{"formula": "Ti2WCr3", "sg": "P4/mmm", "xc": "PBEsol+DMFT", "max. long-lived d moment (PM state) [μ_B]": 1.601, "maximum equal-time d-shell moment [μ_B]": 2.541, "quasiparticle mass enhancement": 1.919}
{"formula": "NiCo₆Ag", "sg": "No. 123", "case": "at 6 GPa", "xc": "PBEsol+DMFT", "max. long-lived d moment (PM state) [μ_B]": 1.315, "maximum equal-time d-shell moment [μ_B]": 1.762, "quasiparticle mass enhancement": 3.171}
{"formula": "Co₃Si", "sg": "No. 194", "xc": "PBEsol+DMFT", "max. long-lived d moment (PM state) [μ_B]": 0.270, "maximum equal-time d-shell moment [μ_B]": 1.434, "quasiparticle mass enhancement": 1.538}
{"formula": "Pd₃Se₂", "sg": "No. 63", "xc": "PBEsol+DMFT", "max. long-lived d moment (PM state) [μ_B]": 0.051, "maximum equal-time d-shell moment [μ_B]": 0.826, "quasiparticle mass enhancement": 1.083}